Simulation summary

Formula  Space group  System  Method  Remark  Result
rock-salt TiC  Fm$\bar{3}$m  O$_\text{C}$–V$_\text{C}$ pair, in the lowest-lying minimum on its diffusion path  RPBE  a rival form or path lies close; not checked against measurements  lowest principal value of the elastic dipole (positive if it expands the crystal) 0.3 eV; middle principal value of the elastic dipole (positive if it expands the crystal) 0.7 eV; highest principal value of the elastic dipole (positive if it expands the crystal) 1.5 eV
Cu interstitial in a-Ta$_{3}$N$_{5}$  -  +2 charge state, average over supercells  DD-PBE0 on r2SCAN geometries  not checked against measurements; a learned potential made the glass; charge or spin leaves the guest in some cells  barrier to migrate 10 Å from its lowest site 1.97 eV
gas-phase dissociation Ti(SiMe3)Cl3 → Ti(SiMe3)Cl2 + Cl  -  -  PBE0-D3(BJ)//ωB97X-D3(BJ)  not checked against measurements  bond dissociation energy at 0 K 4.44 eV
OH-terminated amorphous HfO$_{2}$ (6.7 OH nm⁻²)  -  reaction O-H* + Hf(NMe2)4 → O-Hf(NMe2)3* + HNMe2 (Hf(NMe2)4 = tetrakis(dimethylamido)hafnium), cell footprint 1.19 nm², gas pressure set to 10 Pa  transition-state theory on HSE06-D3(BJ)//r2SCAN+rVV10  r2SCAN+rVV10 missed its lab check on sticking probabilities; a lower path may exist; one patch of a glass that a learned potential made; with estimated vibrations  log10 of the reverse rate constant in s⁻¹ (250 °C) 2.5; log10 of the reaction probability per collision (250 °C) 0.0
hexagonal YGa$_{2}$  P6/mmm  cell and coordinates from the r²SCAN meta-GGA  PBEsol + Boltzmann transport with a constant relaxation time  the same calculation in r2SCAN missed its lab check on Hall coefficients for a constant mean free path; the lattice has imaginary phonons at 295 K in one or more functionals  ordinary weak-field Hall coefficient at 295 K (negative if electron-like) (field along a) 1.81 ×10⁻¹⁰ m³/C; ordinary weak-field Hall coefficient at 295 K (negative if electron-like) (field along c) 3.61 ×10⁻¹⁰ m³/C; ordinary weak-field Hall coefficient at 295 K (negative if electron-like) (averaged over directions) 2.41 ×10⁻¹⁰ m³/C
gas-phase ion-pair formation e⁻ + Cu(thd) → Cu⁺ + thd⁻ + e⁻  -  thd: 2,2,6,6-tetramethyl-3,5-heptanedionato  r2SCAN-D4//ωB97X-D3(BJ)  not checked against measurements  thermochemical threshold energy at 0 K 8.98 eV
F-exchanged Si(111):H (one H per top Si atom) with 7.8 H per nm² converted to F  -  lateral cell area of 1.15 nm²  r2SCAN+rVV10  from a provisional projection  mean F-Si ICOHP (added F bonded to 1 Si) -8.14 eV; mean F-Si bond order ICOBI (added F bonded to 1 Si) 0.67
Mo_3 cluster adsorbed on Cu(100)  -  unreacted with the surface  RPBE  the same calculation in r2SCAN+rVV10 missed its lab check  energy of the heaped or upright form less the flat-lying form 1.21 eV
tetragonal TiAl$_{3}$  I4/mmm  vacancy-mediated migration of Zn, Al sublattice, paired with V_Al, rich limits at the elemental references or the onset of spontaneous vacancy formation, other compounds not considered  r²SCAN  this method missed its lab check; an upper bound; diffusion in real samples may be far faster  activation energy of diffusion with equilibrium vacancies (Ti-rich) 2.94 eV; activation energy of diffusion with equilibrium vacancies (Al-rich) 3.51 eV
reaction MoH2Cp2(g) + 6 O3(g) → Mo(s) + 8 CO2(g) + 2 CO(g) + 6 H2(g)  -  -  CCSD(T) with measured sublimation enthalpies  -  reaction enthalpy at 298 K -46.90 eV
indium gallium oxide (amorphous, 1 In per 1 Ga)  -  O atom (bonded to 2 In and 1 Ga at 1.86 to 2.22 Å), no defects, quench #2  r2SCAN with semicore states  such values missed their lab check; a learned potential made the glass  quadrupole coupling C_Q of ¹⁷O 5.23 MHz
h-BN  -  Nb$_\text{B}$ defect  r2SCAN+rVV10  -  distance from the Nb atom to its nearest neighbour, N (charge -1) 1.99 Å; displacement of the Nb atom from the lattice site (charge -1) 1.39 Å; distance from the Nb atom to its nearest neighbour, N (charge -2) 2.03 Å; displacement of the Nb atom from the lattice site (charge -2) 1.44 Å
180° domain boundary on (11$\bar{2}$0) in wurtzite Al$_{0.167}$Ga$_{0.833}$N  -  armchair-type inversion domain boundary, one disorder realization with 240 sites  r2SCAN on r2SCAN+rVV10 geometries  not checked against measurements  wall energy 367 mJ/m²; mean barrier for the wall to move one step, held flat 334 mJ/m²
the third transition state in the aqueous cleavage of the Ti-O bond of Ti(OH)3-OSi(OH)3 (a cluster model of a silicate of Ti) by HF with H3O⁺  -  3 further explicit waters, etchant at 1 mol/L, its parts already together, a path on which the metal first binds the new group; at this point: Ti-O breaks  B3LYP-D4/C-PCM  -  Ti-O distance (bond to the leaving group) 3.036 Å; magnitude of the imaginary frequency 73 cm-1
wurtzite Al0.83Sc0.17N with La on 12.5% of the cation sites  -  stress-free, one quasi-random Al34Sc8La6N48 cell  PBEsol  the same calculation in r2SCAN+rVV10 missed its lab check  optical permittivity perpendicular to c 5.82; optical permittivity along c 6.02
amorphous form of InGaZnO$_{4}$  -  Ga atom (with a share of the trapped electrons; neighbours O at 1.90, 1.91, 1.92 and 2.32 Å; nearest metal Ga at 2.71 Å; 1.67 Å from the defect) at an O vacancy (charge 0; the missing O was bonded to 1 In, 2 Ga and 1 Zn; nearest metals Ga at 1.5 Å, Ga at 1.7 Å, Zn at 2.2 Å, In at 2.4 Å and Ga at 3.5 Å)  r²SCAN  not checked against measurements; a learned potential made the glass; with the core hole its sign may differ  initial-state Ga 1s binding-energy shift (relative to its element's mean in the defect-free film) 0.49 eV; initial-state Ga 1s binding-energy shift (relative to the same atom without the defect) 0.11 eV